Calculated properties

Compound  Case  Theory  Remark  Ge 3d5/2 core ionization energy (relative to the vacuum level of the surface with no adsorbate, calibrated using one experimental peak) [eV]  Germanium 3d5/2 core-electron binding energy shift (ΔCEBE) from the same level in the substrate [eV]
bare (100)-oriented germanium surface with asymmetric dimers in a primitive (2×2) pattern  surface Ge atom (bonded to 3 Ge, and to N of the adsorbate; 0.6 Å below the adsorbate-free surface's top heavy atom; one of 2 alike) beside intact adsorbed Ti(NMe2)4, coverage 0.78 per nm²  PBEsol ΔSCF on r2SCAN+rVV10 geometries  its lab check passed, but had no case like this; a 3p hole stands in for the 3d one  33.93  0.10